Computed values

| Compound | Space group | System | Functional | Remark | Formation energy [eV/atom] | experiment |
|---|---|---|---|---|---|---|
| CuAl₂Se₄ | #121 | - | r2SCAN+SOC | doubtful: it includes the strain energy of another functional's geometry | -0.75 | - |
| Hf2TiGa2 | P4/mbm | - | PET-OMat-S (machine-learned potential) | - | -0.42 | - |
| Ga₂GeTe | #122 | - | PBEsol | - | -0.16 | - |
| Al4SnSiSe2 | I-4 | - | PET-OMAD-S+D3(BJ) (machine-learned potential) | - | -0.16 | - |
| W₂Pd₁₂InGa | #139 | - | r2SCAN-L | - | -0.21 | - |
| Co3GaAlIn2 | C2/m | - | PBEsol | - | -0.11 | - |
| Mn₃Ni | #194 | - | LDA | doubtful: it includes the strain energy of another functional's geometry | -0.11 | - |
| barite (barium sulphate) | - | - | HSE06 | - | -2.35 | formation enthalpy = -1465 kJ/mol, or -2.531 eV/atom (298.15 K) |
| Li₃Lu₃Se₅S | #8 | - | PET-MAD-S 1.6 (machine-learned potential) | - | -1.95 | - |
| K2PdF3Br | Amm2 | - | SevenNet-l3i5 (machine-learned potential) | - | -1.96 | - |
| TiTaAl4 | Cmcm | - | r2SCAN | - | -0.39 | - |
| Nb5Mo4 | I4/mmm | - | BEEF-vdW | doubtful: it includes the strain energy of another functional's geometry | -0.11 | - |
| NaBaAgSnSe₄ | #82 | - | PBEsol+D3(BJ)+SOC | - | -0.90 | - |
| Sr₄Ca₄Si₃Ge | #107 | - | LDA | doubtful: it includes the strain energy of another functional's geometry | -0.48 | - |
| SnZn₂HgS₄ | #111 | - | HSE06 | - | -0.50 | - |
| InGaS2Se | Cmc21 | sheet, 1 layer | PET-OMAD-S+D3(BJ) (machine-learned potential) | - | -0.60 | - |
| TaMoN₂ | #164 | - | MACE-MPA-0 (machine-learned potential) | - | -0.66 | - |
| AgPSe | #62 | - | PET-MAD-S 1.6 (machine-learned potential) | - | -0.09 | - |
| TaCo₂Ni | #119 | - | HSE06 | doubtful: it includes the strain energy of another functional's geometry | -0.17 | - |
| MnRuCoGa | F-43m | - | r2SCAN | - | -0.22 | - |
| HfZrNb₂Si₂ | #107 | - | rev-vdW-DF2 | doubtful: it includes the strain energy of another functional's geometry | -0.72 | - |
| Ti₃Rh₆Sn₂Ge | #71 | - | optB88-vdW | - | -0.72 | - |
| Ag₂Ga₂GeO₆ | #12 | - | MACE-MPA-0 (machine-learned potential) | - | -1.45 | - |
| BeZnTe₂ | #26 | - | HSE06 | - | -0.54 | - |